First-principles data

Within BLYP, the hafnium tantalum vanadium carbide Hf₂Ta₂V₃C₇ (R-3m) is found to have an average DOS within approximately ±0.4 eV of the Fermi level of 0.448 states/eV per atom.